Calculated properties

formula  symmetry  system  method  remark  surface energy [J/m2]
InAg$_2$  Pnma  (100)-oriented surface, film thickness 11.9 Å  DFT-PBEsol  -  0.92
ordered Ta$_{0.2}$Nb$_{0.8}$  I4/m  (001)-oriented surface, film thickness 9.8 Å  PET-MAD-S 1.6 (machine-learned potential)  -  2.56
LiYbCu2P2  P-3m1  (10-10) surface, 13.6 Å film  DFT-HSE06  doubtful: it includes the strain energy of another functional's geometry  1.48
Co6GaAl5  Cmmm  (010) surface, 18.0 Å film  DFT (LDA)  doubtful: it includes the strain energy of another functional's geometry  2.48